Simulation summary

Crystal & Space group & Case & Functional & Remark & Result \\
\hline
amorphous Si2N2O with one added Ti atom & - & Fermi level in the centre of the gap & DD-PBE0 on r²SCAN geometries & not checked against measurements; a learned potential made the glass; the guest binds to a flaw of the glass in some cells & most stable charge state 1 e \\
interstitial Mg in H-free amorphous SiOC at 9% C & - & Fermi level in the centre of the gap & r²SCAN+rVV10 on r²SCAN geometries & not checked against measurements; the glass is a bond-switching model; no lower charge was tried & most stable charge state 0.00 e \\
silicon & Fd-3m & Ta substituting for Si at the Lomer dislocation, Burgers vector 1/2⟨110⟩, line along ⟨110⟩, glide plane (001), core structure: 5/7 ring, one defect per 15.4 Å of line & HSE06 on r²SCAN geometries & not checked against measurements; the crystal between the cell's cores is strongly sheared & most stable charge state (at the core, Fermi level at mid-gap) 0.00 e; most stable charge state (in the bulk, Fermi level at mid-gap) 0.00 e; transition level above the bulk valence band (+1/0, at the core) 0.45 eV; transition level above the bulk valence band (+1/0, in the bulk) 0.36 eV; transition level above the bulk valence band (0/-1, in the bulk) 0.81 eV \\
silicon carbide & P63mc & carbon interstitial at the 90-degree Si-core basal-plane Shockley partial, 4H polytype, Burgers vector 1/3⟨1-100⟩, line along ⟨11-20⟩, glide plane (0001), core structure: glide set, with the single-period reconstruction, one defect per 12.3 Å of line & HSE06 on r²SCAN geometries & not checked against measurements & most stable charge state (at the core, Fermi level at mid-gap) 0.00 e; most stable charge state (in the bulk, Fermi level at mid-gap) 0.00 e; transition level above the bulk valence band (+1/0, at the core) 1.48 eV; transition level above the bulk valence band (0/-1, at the core) 1.90 eV; transition level above the bulk valence band (-1/-2, at the core) 2.44 eV; transition level above the bulk valence band (+2/+1, in the bulk) 0.99 eV \\
additional W atom in F-doped silica glass (SiOF) with 7% F & - & Fermi level in the centre of the gap & DD-PBE0 on r²SCAN geometries & not checked against measurements; the glass is a bond-switching model; no lower charge was tried & most stable charge state 2 e \\
amorphous In2O3 with one added Sn atom & - & Fermi level in the centre of the gap & HSE06 on r²SCAN geometries & not checked against measurements; a learned potential made the glass; the cell was lower at charge +3, which isn't counted & most stable charge state 4 e \\
an extra Ni atom in amorphous WO3 & - & Fermi level at mid-gap & HSE06 on r²SCAN geometries & not checked against measurements; a learned potential made the glass & most stable charge state 2 e \\
GaSb & F-43m & Mg on Ga's site at the Sb core of the 90° Shockley partial, Burgers vector 1/6⟨112⟩, line along ⟨110⟩, glide plane (111), core structure: glide set, with the double-period reconstruction, one defect per 17.3 Å of line & HSE06 on r²SCAN geometries & not checked against measurements; an electronic state is unsure & most stable charge state (at the core, Fermi level at mid-gap) -1 e; most stable charge state (in the bulk, Fermi level at mid-gap) -1 e \\
amorphous WO3 with one added Zn atom & - & Fermi level in the centre of the gap & DD-PBE0 on r²SCAN geometries & not checked against measurements; a learned potential made the glass & most stable charge state 2 e \\
aluminum nitride & P63mc & Ca replacing Al at a screw-type threading dislocation with a c-type Burgers vector, b = [0001], line direction [0001], lowest-energy core found, one defect every 10.0 Å along the line & HSE06 on r²SCAN geometries & not checked against measurements & most stable charge state (at the core, Fermi level at mid-gap) -1 e; most stable charge state (in the bulk, Fermi level at mid-gap) -1 e; transition level above the bulk valence band (0/-1, at the core) 2.03 eV; transition level above the bulk valence band (+1/0, in the bulk) 0.37 eV; transition level above the bulk valence band (0/-1, in the bulk) 0.99 eV \\
amorphous Al2SiO5 with one added Ir atom & - & Fermi level in the centre of the gap & DD-PBE0 on r²SCAN geometries & not checked against measurements; a learned potential made the glass & most stable charge state 1 e \\
indium phosphide & F-43m & substitutional Mn on the In site at the P-core 30° Shockley partial, Burgers vector 1/6⟨112⟩, line along ⟨110⟩, glide plane (111), core structure: glide set, with its core atoms paired along the line, one defect per 16.7 Å of line & HSE06 on r²SCAN geometries & not checked against measurements & most stable charge state (at the core, Fermi level at mid-gap) -1 e; most stable charge state (in the bulk, Fermi level at mid-gap) -1 e; transition level above the bulk valence band (0/-1, in the bulk) 0.11 eV \\